DFT results

TS2 (Ti(OH)F2-OTi(OH)3 + H3PO4, Ti–O cleavage, TiO2 cluster model, aq.) (3 further explicit waters, etchant at 1 mol/L, a path on which the metal first binds the new group; at this point: Ti-O forms) was studied in B3LYP-D4/C-PCM, where its internuclear distance of the scissile Ti–O bond to the leaving group equals 1.793 Å, its imaginary-mode frequency νi (magnitude) equals 102 cm-1, its incipient Ti–O bond length equals 2.891 Å and its attack angle relative to the bond to the leaving group equals 84 deg.